Calculated properties

CuPSe (space group Pmn21) by DFT (PBEsol) => mean density of states in a window of roughly ±0.2 eV centred on E$_{F}$ 0.455 states/eV per atom, shear modulus (VRH average) 23.77 GPa, Young's modulus E in the Hill approximation 65.57 GPa, free-carrier plasma energy averaged over all directions 4.441 eV, ρ$_{0λ}$ averaged over transport directions 14.35 10⁻¹⁶ Ω m², Poisson's ratio (Voigt–Reuss–Hill average) 0.379
Zn$_{2}$Ag$_{2}$Y (space group I4/mmm), (110) plane strained biaxially by +1.2% by DFT (LDA) => mean density of states in a window of roughly ±0.2 eV centred on E$_{F}$ 0.552 states/eV per atom
ZnCuRhMg (space group Pmmm) by HISS => mean density of states in a window of roughly ±0.2 eV centred on E$_{F}$ 0.212 states/eV per atom, avg. Fermi velocity v$_{F}$ 8.026 10⁵ m/s
TiAl3-type Ga$_{3}$Nb, uniaxial strain ε = -0.8% along [001] by DFT (LDA) => mean density of states in a window of roughly ±0.2 eV centred on E$_{F}$ 0.162 states/eV per atom, avg. Fermi velocity v$_{F}$ 3.415 10⁵ m/s
GaZrSi (space group P$\bar{6}$m2) by DFT (r2SCAN) => mean density of states in a window of roughly ±0.2 eV centred on E$_{F}$ 0.603 states/eV per atom, avg. Fermi velocity v$_{F}$ 6.135 10⁵ m/s, free-carrier plasma energy averaged over all directions 6.400 eV, intraband plasma energy for polarisation parallel to the basal plane 6.069 eV, ħω_p,c 7.016 eV, ρ$_{0λ}$ averaged over transport directions 8.146 10⁻¹⁶ Ω m²
ZrWS$_{2}$Se$_{2}$ (space group P3m1) by HSE06+D3(BJ) => mean density of states in a window of roughly ±0.2 eV centred on E$_{F}$ 0.196 states/eV per atom
Al$_{3}$PdSr (space group I4mm), +3.38% [001]/[110] shear strain by HISS => mean density of states in a window of roughly ±0.2 eV centred on E$_{F}$ 0.334 states/eV per atom, E$_{strained}$ − E$_{unstrained}$ 2.251 meV per atom, shear stress τ 1.219 GPa
InHfY$_{2}$N (space group P4/mmm) by r²SCAN+rVV10 => mean density of states in a window of roughly ±0.2 eV centred on E$_{F}$ 0.684 states/eV per atom